Computed values

[GGA-PBEsol] rocksalt rubidium hydride (space group Fm-3m), (001) plane strained biaxially by -0.75%: average electron effective mass = 0.46 m_e
[GGA-PBEsol] alpha-silver orthovanadate: average electron effective mass = 1.31 m_e